{"compound": "oxygen vacancy complexed with 2 H in the vicinity of the interface of amorphous Al2O3 with bixbyite-type In2O3(001)", "system": "7.3 Å deep in bixbyite-phase In2O3, relative to interface 1", "method": "HSE06", "remark": "one site in one model; a metastable level; the passivant doesn't stay bonded at the defect; an unsure charge correction; this method missed its lab check", "transition level above valence band of bixbyite In2O3 (+4/+3) [eV]": 2.56}